Ti3S3Se2Te (R3), +2.4% uniaxial strain along [0001]
functional: rVV10
wavenumber of the lowest-lying optical phonon at the Brillouin zone centre (negative if imaginary): 93.03 cm^-1

In4AlN5 (Imm2), +2.4% uniaxial strain along [010]
functional: GFN1-xTB (tight binding)
wavenumber of the lowest-lying optical phonon at the Brillouin zone centre (negative if imaginary): 62.03 cm^-1

MoVN₂ (P6̄)
functional: PET-MAD-S 1.6 (machine-learned potential)
wavenumber of the lowest-lying optical phonon at the Brillouin zone centre (negative if imaginary): 209.6 cm^-1

Ta2NbIr (Ama2)
functional: DFT-PBEsol
wavenumber of the lowest-lying optical phonon at the Brillouin zone centre (negative if imaginary): 94.35 cm^-1
electron-phonon coupling parameter: 0.370
electron mean free path (EMFP) at room temperature: 5.975 nm

ordered In₀.₅Ga₀.₅N (Pmc2₁)
functional: DFT-PBEsol
wavenumber of the lowest-lying optical phonon at the Brillouin zone centre (negative if imaginary): 88.41 cm^-1
average κ_L at room temperature: 70.55 W m-1 K-1
directionally averaged lattice thermal conductivity at room temperature without isotope scattering: 74.25 W m-1 K-1

VWIrAu (Pmmm)
functional: DFT-PBEsol
wavenumber of the lowest-lying optical phonon at the Brillouin zone centre (negative if imaginary): 61.56 cm^-1
electron-phonon coupling parameter: 0.457
electron mean free path (EMFP) at room temperature: 6.356 nm

La2NiInC (P4/mmm)
functional: DFT-HSE06
wavenumber of the lowest-lying optical phonon at the Brillouin zone centre (negative if imaginary): 47.71 cm^-1

ilmenite-type nickel titanate, uniaxially strained by -1.5% along [0001], zero transverse strain
functional: B3LYP
remark: not the ground state
wavenumber of the lowest-lying optical phonon at the Brillouin zone centre (negative if imaginary): 189.2 cm^-1

In₂GeI₄ (C2/m), lattice parameters set to In₂SnI₄ values
functional: DFT-PBEsol
wavenumber of the lowest-lying optical phonon at the Brillouin zone centre (negative if imaginary): -27.37 cm^-1
⟨ε_∞⟩: 6.870
isotropically averaged refractive index n(λ → ∞): 2.621

CaHgSe₂ (R3̄m)
functional: AM05
wavenumber of the lowest-lying optical phonon at the Brillouin zone centre (negative if imaginary): 80.73 cm^-1

Ba₂LaZrO₆ (C2/m), uniaxially strained by -2.4% along [010], zero transverse strain
functional: DFT-r2SCAN
wavenumber of the lowest-lying optical phonon at the Brillouin zone centre (negative if imaginary): 76.31 cm^-1

ordered In₀.₂₅Ga₀.₇₅P₀.₇₅Sb₀.₂₅ (R3m)
functional: DFT (LDA)
wavenumber of the lowest-lying optical phonon at the Brillouin zone centre (negative if imaginary): 44.47 cm^-1

B2NP (R3m), +1.5% biaxial strain in the (0001) plane, other dimensions held
functional: DFT-r2SCAN
wavenumber of the lowest-lying optical phonon at the Brillouin zone centre (negative if imaginary): 199.9 cm^-1

Cd2TiSe2S2 (Fmm2)
functional: PET-OMat-S (machine-learned potential)
wavenumber of the lowest-lying optical phonon at the Brillouin zone centre (negative if imaginary): 43.07 cm^-1

In6Al2O (Fm-3m), on the lattice of Sc6Al2O
functional: DFT-r2SCAN
wavenumber of the lowest-lying optical phonon at the Brillouin zone centre (negative if imaginary): -51.28 cm^-1

TaV₂ (Cmcm)
functional: DFT-PBEsol
wavenumber of the lowest-lying optical phonon at the Brillouin zone centre (negative if imaginary): 99.04 cm^-1

ScAu4Sn (P6/mmm)
functional: DFT-HSE06
wavenumber of the lowest-lying optical phonon at the Brillouin zone centre (negative if imaginary): -26.52 cm^-1

NbVFe (Imma), -1.2% biaxial strain parallel to (010)
functional: DFT-PBEsol
wavenumber of the lowest-lying optical phonon at the Brillouin zone centre (negative if imaginary): 118.8 cm^-1

LaSn (Cmcm)
functional: MACE-MPA-0 (machine-learned potential)
wavenumber of the lowest-lying optical phonon at the Brillouin zone centre (negative if imaginary): 59.72 cm^-1

Mg2CdZnO4 (R-3m), at 10 GPa
functional: DFT-PBEsol
wavenumber of the lowest-lying optical phonon at the Brillouin zone centre (negative if imaginary): 100.4 cm^-1
average κ_L at room temperature: 11.02 W m-1 K-1
300 K lattice thermal conductivity (LTC) transverse to the c axis: 12.67 W m-1 K-1
lattice contribution to the c-axis thermal conductivity at room temperature: 7.735 W m-1 K-1
directionally averaged lattice thermal conductivity at room temperature without isotope scattering: 11.42 W m-1 K-1

ZrS₃ (zirconium trisulfide) (P2₁/m), uniaxially strained by +2% along [100], zero transverse strain
functional: HSE06+D3
wavenumber of the lowest-lying optical phonon at the Brillouin zone centre (negative if imaginary): 76.22 cm^-1

NaGaAs (C2/m), at 1.5 GPa
functional: PET-MAD-S 1.6 (machine-learned potential)
wavenumber of the lowest-lying optical phonon at the Brillouin zone centre (negative if imaginary): 84.59 cm^-1

BaWO₃ (Pm3̄m)
functional: WC
wavenumber of the lowest-lying optical phonon at the Brillouin zone centre (negative if imaginary): 127.5 cm^-1

indium vanadate-V, -1.5% biaxial strain parallel to (001)
functional: DFT-r2SCAN
wavenumber of the lowest-lying optical phonon at the Brillouin zone centre (negative if imaginary): 86.22 cm^-1
⟨ε_∞⟩: 6.179
isotropically averaged refractive index n(λ → ∞): 2.486